Calculated properties

At the r2SCAN level, Fe8Ti3Y [R3m] shows a resistivity–mean free path product along the worst axis of 17.0 ×10⁻¹⁶ Ω m² and a charge-current spin polarization Pj of 8 %.
According to r²SCAN+U, IrMnBi2O8 [Cmmm] has a resistivity–mean free path product along the worst axis of 85.2 ×10⁻¹⁶ Ω m².
According to r2SCAN, AlNiTh [P-62m] has a resistivity–mean free path product along the worst axis of 46.4 ×10⁻¹⁶ Ω m².
According to r2SCAN, GaZnNb4C2 [P-6m2] has a resistivity–mean free path product along the worst axis of 58.8 ×10⁻¹⁶ Ω m².
According to r2SCAN, Ir2NbMg2 [Cmmm] has a resistivity–mean free path product along the worst axis of 12.4 ×10⁻¹⁶ Ω m².
At the r2SCAN level, Pt4Lu3 [R-3] shows a resistivity–mean free path product along the worst axis of 26.0 ×10⁻¹⁶ Ω m².
According to r²SCAN+rVV10, Ge2AsTe3 [Immm] has a resistivity–mean free path product along the worst axis of 14.9 ×10⁻¹⁶ Ω m².
At the r2SCAN level, ZnPtSr [Pnma] shows a resistivity–mean free path product along the worst axis of 24.1 ×10⁻¹⁶ Ω m².